compound, case, functional, remark, energy relative to the start at s = 0.36 Å [meV per 10-atom cell], energy relative to the start at s = 0.65 Å [meV per 10-atom cell], energy relative to the start at s = 1.05 Å [meV per 10-atom cell], energy relative to the start at s = 1.49 Å [meV per 10-atom cell], energy relative to the start at s = 1.74 Å [meV per 10-atom cell], energy relative to the start at s = 2.01 Å [meV per 10-atom cell]
monolayer CuInP₂S₆ in the CuInP₂S₆-type structure, "at +2% biaxial strain, uniform polarization reversal at fixed lattice, starting with the dipole pointing up, s is the path length over all atoms", r²SCAN+rVV10, not checked against measurements, 46.7, 124.1, 217.0, 277.0, 272.2, 247.9